Computed values

* ZrO2 (polar orthorhombic, No. 29) doped with Lu and Ta on 12.5% and 12.5% of the cation sites respectively, stress-free, one quasi-random Zr24Lu4Ta4O64 cell, single domain, axis 1 the long one and 3 along the polarization as counted from fluorite: r2SCAN+rVV10 (remark: not checked against measurements) elastic stiffness C11 354 GPa, elastic stiffness C22 378 GPa, elastic stiffness C33 362 GPa, elastic stiffness C23 123 GPa, elastic stiffness C13 103 GPa, elastic stiffness C12 138 GPa
* Zn(C2H5)2 on Mo(110): optB88-vdW//rev-vdW-DF2 (remark: the same calculation in rev-vdW-DF2 missed its lab check on binding energies; some starts fell apart, so it may be short-lived) adsorption Gibbs free energy ΔG_ads(T, p) at T = 200 °C and p = 10 Pa, harmonic approximation -0.48 eV, adsorption Gibbs free energy ΔG_ads(T, p) at T = 300 °C and p = 10 Pa, harmonic approximation -0.22 eV, adsorption Gibbs free energy ΔG_ads(T, p) at T = 400 °C and p = 10 Pa, harmonic approximation 0.03 eV
* fluorinated (-111) face of monoclinic-phase HfO2 carrying 18.3 fluorine atoms per square nanometer, C atom (bonded to 3 H and Si; one of 3 alike) of intact adsorbed SiMe3Cl, coverage 0.76 per nm²: r2SCAN on r2SCAN+rVV10 geometries (remark: the surface is metastable, as it has a lower form; a bond of the surface opens) Q_Bader of C (ground state) -0.72 e, Bader charge on core-ionised C, counting the hole's positive charge -1.42 e, adsorbate's uptake of Bader electrons in response to core ionisation (overstates the charge transfer) 0.06, range of initial-state C 1s core-level shifts among like atoms (max − min) 0.28 eV
* a-Ni2Si, melt-quenched: PBEsol (remark: a learned potential made the glass) typical nearest-neighbour Si–Si separation 2.71 angstrom, characteristic distance from Si to its nearest Ni neighbour 2.23 angstrom, typical nearest-neighbour Ni–Ni separation 2.44 angstrom
* decomposition of surface-bound Mo(PF3)4 to surface-bound Mo(PF3)3 and PF3 on silicon-terminated tetragonal MoSi2(112): harmonic transition-state theory on RPBE//rev-vdW-DF2 (remark: the surface itself rearranges) log₁₀ of the forward rate constant k_f (s⁻¹) at 200 °C 11.2, log₁₀ of the forward rate constant k_f (s⁻¹) at 300 °C 11.6, log₁₀ of the forward rate constant k_f (s⁻¹) at 400 °C 11.9
* amorphous InGaZnO4, Ga atom (neighbours O at 1.83, 1.86, 1.86 and 1.87 Å; nearest metal Zn at 2.81 Å; 2.53 Å from the defect) at interstitial H (charge 0; as H on metal; nearest metals Zn at 2.0 Å, Ga at 2.3 Å, Ga at 2.5 Å, Zn at 2.6 Å and Zn at 2.7 Å): r²SCAN (remark: a learned potential made the glass; the structure isn't a minimum in HSE06; this method's Ga and In couplings were 30 to 70% too small in two measured radicals; the isotropic part lacks core polarization; this form is never the stable one in HSE06) isotropic hyperfine coupling a_iso of gallium-69 -29.3 MHz, ⁶⁹Ga hyperfine tensor eigenvalue closest to zero -28.2 MHz, intermediate-magnitude ⁶⁹Ga A-tensor principal component -29.5 MHz, ⁶⁹Ga HFC tensor principal value of greatest magnitude -30.3 MHz
* gaseous Hf(OEt), name: ethoxohafnium: CCSD(T)//ωB97X-D3(BJ) (remark: not checked against measurements) first vertical ionization energy 6.22 eV
* amorphous TiO2 with 4.1 OH per nm², reaction Ru(tmm)(CO)3 → Ru(tmm)(CO)2* + CO (Ru(tmm)(CO)3 = tricarbonyl(trimethylenemethane)ruthenium) at a full inhibitor layer of 3-hexyne (bound by hexyne + H* → C6H11*; 2.7 per nm²), less one molecule per cell,, 1.46 nm² cell: r2SCAN+rVV10 (remark: an unconfirmed saddle; one patch of a glass that a learned potential made) Ru–O distance between the reacting atoms in the transition state 2.58 angstrom, Ru–C distance between the reacting atoms in the transition state 2.67 angstrom
* single Mn atom on S-deficient freestanding monolayer 1T-TiS2, with a closest pair of S atoms removed from the top and bottom surfaces: rev-vdW-DF2 on r2SCAN+rVV10 geometries (remark: the same calculation in r2SCAN+rVV10 missed its lab check; includes a lasting relaxation of the sheet; the empty opening is metastable) maximum binding energy over all sites, relative to the free atom (positive = bound) 3.22 eV, E_TS (through-sheet penetration, free atom = 0) -2.33 eV, relative energy of the deepest site (zero: adatom on pristine sheet) 0.26 eV, transition-state energy for passing through the sheet, relative to an adatom on the pristine sheet 1.15 eV
* cyclo[CH(SiH2)CHCHCHCH] adsorbed on Ni/Si-terminated NiSi(010) (axes b < a < c): rev-vdW-DF2 (remark: this method missed its lab check) reaction energy to form it from the gases SiH4, CH4 and H2 3.32 eV
* H loss from Ti(CH3)* to give Ti(CH2)* and H* on the Si-terminated (210) facet of TiSi (axis convention b < c < a): optB88-vdW//rev-vdW-DF2 (remark: this method puts whole depositions too far uphill) energy change of the surface reaction, each species adsorbed on its own 0.41 eV
* alpha-quartz SiO2, defect pair of an Al atom occupying a Si lattice site and an As atom occupying a Si lattice site, charge -1, spin 1/2, about C1 symmetry, nucleus: As with 4 O at 1.69 to 1.85 Å, part of the defect and with the most spin: DD-PBE0 on HSE06 geometries (remark: this charge is never the stable one) C_Q(⁷⁵As) -131 MHz, net unpaired spin inside the atomic Voronoi polyhedron 0.419 electrons